DFT results

| formula | symmetry | system | functional | remark | mean radial displacement of the defect's first coordination shell (positive outward) [angstrom] | largest host-atom relaxation distance [angstrom] |
|---|---|---|---|---|---|---|
| Hf4ZrSSe9 | P3m1 | neutral Zr-on-Hf antisite (site 2 of 4), 45-atom cell | r2SCAN+D3(BJ) | - | 0.019 | 0.019 |
| WMo3SSe7 | P3m1 | neutral Mo-on-Se antisite (site 3 of 7), 36-atom cell | r2SCAN+rVV10 | - | -0.089 | 0.089 |
| AlIn$_{5}$As$_{2}$Sb$_{4}$ | P1, No. 1 | neutral missing In atom (VIn) (site 1 of 5), 36-atom cell | DFT-r2SCAN | - | -0.287 | 0.387 |
| RuMgAs | P$\bar{6}$2m, No. 189 | neutral missing As atom (VAs) (next to 3 Mg and 6 Ru), 54-atom cell | DFT-r2SCAN | - | -0.107 | 0.817 |
| BaBi4O6Cl2 | I4/mmm | neutral Bi vacancy (site 1 of 2), 26-atom cell | r2SCAN+D3(BJ) | - | 0.078 | 0.518 |
| NbWCrN3 | Cm | neutral W vacancy, 24-atom cell | DFT-PBEsol | - | 0.115 | 0.620 |
| Ni$_{3}$Nb$_{2}$Si | P6$_{3}$/mmc, No. 194 | neutral missing Nb atom (VNb), 36-atom cell | DFT-r2SCAN | - | -0.042 | 0.270 |
| Y$_{4}$GeBi$_{2}$Te | P2/m, No. 10 | neutral Bi on the Ge site (BiGe), 32-atom cell | DFT-r2SCAN | - | 0.159 | 0.161 |
| Ga2AlAs3 | P3m1 | neutral Al-on-As antisite (site 5 of 6), 36-atom cell | DFT-r2SCAN | - | 0.013 | 0.061 |
| Al$_{5}$Ti$_{2}$ | P$\bar{1}$, No. 2 | neutral missing Al atom (VAl) (site 1 of 3), 28-atom cell | DFT-r2SCAN | - | 0.002 | 0.067 |
| Y2Sc3AlN6 | Pm | neutral Al-on-Y antisite (site 2 of 2), 24-atom cell | DFT-r2SCAN | - | -0.098 | 0.584 |
| PtAu2 | P-3m1 | neutral Pt vacancy, 27-atom cell | DFT-PBEsol | - | -0.038 | 0.094 |
| EuCuSb | P63/mmc | neutral Sb-on-Cu antisite, 24-atom cell | DFT-PBEsol | - | 0.303 | 0.303 |
| Pd$_{4}$MgSr$_{2}$Sb$_{3}$ | P$\bar{4}$m2, No. 115 | neutral missing Sb atom (VSb) (4-fold site), 30-atom cell | DFT-r2SCAN | doubtful: the cell's symmetry or starting geometry may have kept it from a lower structure | -0.854 | 0.861 |
| NiNbTa | Fmmm, No. 69 | neutral missing Ni atom (VNi), 36-atom cell | DFT-r2SCAN | - | -0.035 | 0.077 |
| NiPt$_{6}$Mg$_{5}$ | Immm, No. 71 | neutral missing Mg atom (VMg) (site 3 of 3), 36-atom cell | DFT-r2SCAN | - | -0.039 | 0.174 |